Calculated properties

Calculations on hexagonal La3CuAl3Si2 (P-62m, no. 189) with DFT-HSE06 yield a near-Fermi-level density of states (DOS, window half-width ≈ 0.4 eV) of 0.355 states/eV per atom.
With DFT-PBEsol, we obtain for a neutral Pt antisite on the Co site (site 3 of 5) in monoclinic Co5Pt7 (Cm, no. 8) (platinum-rich, 36 atoms/cell) an energy of formation of -0.14 eV.
With HISS, we obtain for tetragonal Sc5PtNi4(101) surface (P4/mmm, no. 123) (9.3 Å thick) a workfunction of 3.70 eV.
Calculations on an Ag atom occupying a Fe lattice site (site 1 of 6) in tetragonal Fe6CoNi3 (P4mm, no. 99) (Ag doping level: 16.7%) with DFT-HSE06 (remark: doubtful: the cells may differ in a second way, such as a distortion that only some of them made, so their differences needn't come from the stated change) yield a near-Fermi-level density of states (DOS, window half-width ≈ 0.4 eV) of 0.393 states/eV per atom and a spin polarization P close to the Fermi level of -44.71 %.
Calculations on scheelite-type strontium chromate(001) surface (12.3 Å thick) with DFT-r2SCAN yield an electron affinity (EA) of 4.60 eV.
Calculations on a neutral missing Pd atom in orthorhombic TaRuPtPd (Pmmm, no. 47) (32-atom simulation cell, with respect to the elemental phases) with DFT-PBEsol yield an energy of formation of 2.59 eV.
Calculations on trigonal BaSbAs (P3m1, no. 156) with DFT-r2SCAN yield a cell volume per atom of 32.8 Å³/atom.
With DFT-PBEsol, we obtain for trigonal MgYNi2Si2(10-10) surface (P-3m1, no. 164) (7.0 Å thick) a near-Fermi-level density of states (DOS, window half-width ≈ 0.2 eV) of 0.577 states/eV per atom.
With DFT-PBEsol, we obtain for a (010) film of Cr2B (about 7 Å thick, with Mo for the outermost Cr) a near-Fermi-level density of states (DOS, window half-width ≈ 0.2 eV) of 1.009 states/eV per atom, a spin polarization P close to the Fermi level of 3.58 % and a maximum spin magnetic moment on a single atom of 0.243 Bohr magnetons.
Calculations on a neutral missing C atom in trigonal Hf4Ti2CN5 (P3m1, no. 156) (48-site supercell) with DFT-r2SCAN yield an average outward displacement of the defect's nearest neighbors of 0.047 angstrom and a greatest distance moved by any host atom of 0.050 angstrom.
Calculations on BaSr2CaS4 (Cmmm) with WC yield a directionally averaged hole effective mass (harmonic mean) of 0.521 m₀, a modulus of rigidity (Hill average) of 33.13 GPa, an aggregate Young's modulus Y (VRH) of 82.44 GPa, a maximum zone-centre vibrational frequency of the computational cell of 245.4 cm^-1, a VRH Poisson's ratio of 0.244 and an aggregate compressional wave velocity VP of 5.140 km/s.
Calculations on monoclinic SrCaRu4Ga10 (C2/m, no. 12) with DFT-HSE06 yield a calculated bandgap of 0.00 eV.
Calculations on orthorhombic Pd5Sn (Cmme, no. 67) with DFT-r2SCAN yield a length of lattice vector a of 5.694 angstrom, a lattice parameter b of 7.648 angstrom, a length of lattice vector c of 8.610 angstrom, a crystal density of 11.53 g cm⁻³, an average nearest-neighbor distance of 2.769 angstrom and a separation of the closest pair of atoms of 2.758 angstrom.
Calculations on the (11-20) surface of In3Al2P4Sb (R3m) (8.3 Å film) with r²SCAN+D4 (remark: doubtful: it includes the strain energy of another functional's geometry) yield a surface formation energy of 0.78 J m⁻².
With PBEsol+D3, we obtain for tetragonal NaAlSe2(110) surface (I-42d, no. 122) (4.7 Å thick) an electron affinity (EA) of 2.56 eV.
Calculations on the (100) surface of In4AlP4Sb (I-4m2) (8.4 Å film) with DFT-r2SCAN yield an ionization energy of 4.81 eV.
Calculations on tetragonal MoPd3 (I4/mmm, no. 139) with MEAM (force field) (remark: without LO-TO splitting) yield a highest Γ-point phonon frequency of 252 cm^-1.
With MACE-MPA-0 (machine-learned potential), we obtain for orthorhombic AgCu2Al(001) surface (Pmmn, no. 59) (14.0 Å thick) a surface formation energy of 1.01 J m⁻².
Calculations on monoclinic Na2LaYTe3S (Pm, no. 6) with DFT-PBEsol yield a crystal density of 4.749 g cm⁻³, an average nearest-neighbor distance of 2.974 angstrom, a length of lattice vector a of 7.559 angstrom, a lattice parameter b of 4.363 angstrom, a length of lattice vector c of 7.676 angstrom and a lattice parameter β (conventional cell) of 108.0 degrees.
With DFT-HSE06, we obtain for CsLu2Br7 (Cmmm) an electron effective mass of 0.79 m₀.
With rVV10, we obtain for monoclinic TiMn2S6 (C2/m, no. 12) a cell volume per atom of 19.0 Å³/atom.
With DFT-r2SCAN, we obtain for an ultrathin sheet of InGaSeTe (remark: doubtful) an ionization energy of 5.55 eV.
With DFT-HSE06, we obtain for monoclinic Hf4Ta4Ga3Si (P2, no. 3) a calculated bandgap of 0.00 eV.
With DFT-HSE06, we obtain for a neutral Pt antisite on the Ca site in monoclinic SrCa2Pt8Pd (C2/m, no. 12) (36-atom simulation cell, with respect to the elemental phases) (remark: doubtful: it includes the strain energy of another functional's geometry) an energy of formation of 3.38 eV.
Calculations on 1T-niobium diselenide with DFT (LDA) yield a near-Fermi-level density of states (DOS, window half-width ≈ 0.4 eV) of 0.544 states/eV per atom.
Calculations on a slab model of the (11-20) surface of HfZrBiSb (t ≈ 10 Å, outermost Bi atoms replaced with Pb) with DFT-r2SCAN yield a near-Fermi-level density of states (DOS, window half-width ≈ 0.2 eV) of 0.630 states/eV per atom.
Calculations on a neutral missing Mo atom (site 1 of 3) in orthorhombic TiMo5IrAg (Pmm2, no. 25) (32-atom simulation cell, with respect to the elemental phases) with SevenNet-0 (machine-learned potential) yield an energy of formation of 1.61 eV.
With DFT-PBEsol, we obtain for Nb4CuNiAl6 (P2/m) a near-Fermi-level density of states (DOS, window half-width ≈ 0.4 eV) of 0.518 states/eV per atom and a ΔH_mix relative to Nb2CuAl3 (R-3m) and Nb2NiAl3 (R-3m) of 0.821 meV per atom.
Calculations on a Bi atom occupying a Ti lattice site (site 1 of 3) in trigonal Ti3NbAl2N2 (P3m1, no. 156) (1 out of 12) with DFT-r2SCAN yield a near-Fermi-level density of states (DOS, window half-width ≈ 0.4 eV) of 0.411 states/eV per atom.
With DFT-PBEsol, we obtain for a H atom occupying an O lattice site (5-fold site) in trigonal Rb2Sb2Al2O7 (P-3m1, no. 164) (1 out of 14) a net spin magnetization integrated over the cell of 1 Bohr magnetons and a maximum spin magnetic moment on a single atom of 0.276 Bohr magnetons.
With r²SCAN+SOC, we obtain for a neutral Ga antisite on the Au site (10-fold site) in tetragonal Au7GaSn2Sb2 (I4/mmm, no. 139) (24-atom simulation cell, with respect to the elemental phases) (remark: doubtful: it includes the strain energy of another functional's geometry) an energy of formation of -0.03 eV.
With DFT-PBEsol, we obtain for a slab model of the (100) surface of CuZn2Al (film thickness ~9 Å, plane indexed on the ordered lattice) a workfunction of 4.51 eV.